Calculated properties

| Crystal | System | Method | Remark | Reaction threshold energy from thermochemistry at 0 K [eV] |
|---|---|---|---|---|
| electron-impact ion-pair formation from gas-phase RuHCl₂ giving RuCl₂⁺ and H⁻ | - | PBE0-D3(BJ)//ωB97X-D3(BJ) | not checked against measurements | 11.31 |
| electron-impact ion-pair formation from gas-phase MgClBr giving MgBr⁺ and Cl⁻ | - | ωB97M-V//ωB97X-D3(BJ) | not checked against measurements | 8.72 |
| gas-phase dissociative ionization e⁻ + HfCp(NMe2)3 → HfCp(NMe2)2⁺ + NMe2 + 2 e⁻ | - | ωB97M-V//ωB97X-D3(BJ) | not checked against measurements | 9.14 |
| Sr⁺ + O⁻ ion-pair channel in gas-phase electron–SrO collisions | - | B2GP-PLYP-D3(BJ)//ωB97X-D3(BJ) | not checked against measurements | 8.50 |
| the gas-phase dissociative ionization e⁻ + CH2(SiH3)2 → SiH3CH2SiH2⁺ (rearranged) + H + 2 e⁻ | parent molecule: 1,3-disilapropane | r2SCAN-D4//ωB97X-D3(BJ) | not checked against measurements | 10.41 |
| gas-phase dissociative ionization e⁻ + C2H3F → CH2=CF + H⁺ + 2 e⁻ | parent molecule: fluoroethylene | CCSD(T)//ωB97X-D3(BJ) | - | 18.39 |
| gas-phase ion-pair formation e⁻ + MoO2Cl(NEtMe) → MoOCl(NEtMe)⁺ + O⁻ + e⁻ | - | PBE0-D3(BJ)//ωB97X-D3(BJ) | not checked against measurements | 12.26 |
| gas-phase DEA reaction Al(SiCl₃)Cl₂ + e⁻ → Al(SiCl₃)Cl⁻ + Cl | - | CCSD(T)//ωB97X-D3(BJ) | not checked against measurements | 2.24 |
| gas-phase dissociative ionization e⁻ + BCl2(dmae) → BCl(dmae)⁺ + Cl + 2 e⁻ | dmae: 2-dimethylaminoethoxo | ωB97M-V//ωB97X-D3(BJ) | not checked against measurements | 9.42 |
| gas-phase ion-pair formation e⁻ + P(OMe)2 → P(OMe)⁺ + OCH3⁻ + e⁻ | - | PBE0-D3(BJ)//ωB97X-D3(BJ) | not checked against measurements | 10.08 |
| gas-phase EI fragmentation C₂F + e⁻ → [CF]⁺ + C + 2e⁻ | parent molecule: fluoroethynyl radical | PBE0-D3(BJ)//ωB97X-D3(BJ) | not checked against measurements | 14.84 |
| gas-phase ion-pair formation e⁻ + Fe(acac)2 → Fe(acac)⁺ + acac⁻ + e⁻ | acac: acetylacetonato | ωB97M-V//ωB97X-D3(BJ) | not checked against measurements | 8.27 |
| CO⁺ + InBr₃ + 2e⁻ fragmentation channel of gas-phase InBr₃(CO) under electron impact | - | B2GP-PLYP-D3(BJ)//ωB97X-D3(BJ) | not checked against measurements | 14.35 |
| dissociative electron attachment to gas-phase ZnCl₂(C₂H₄) yielding Cl⁻ and ZnCl(C₂H₄) | - | ωB97M-V//ωB97X-D3(BJ) | not checked against measurements | 0.70 |
| electron-impact ion-pair formation from gas-phase GeOBr₂ giving GeBr₂⁺ and O⁻ | - | B2GP-PLYP-D3(BJ)//ωB97X-D3(BJ) | not checked against measurements | 11.64 |
| gas-phase ion-pair formation e⁻ + GeCl3(dmae) → GeCl2(dmae)⁺ + Cl⁻ + e⁻ | dmae: 2-dimethylaminoethoxo | r2SCAN-D4//ωB97X-D3(BJ) | not checked against measurements | 5.89 |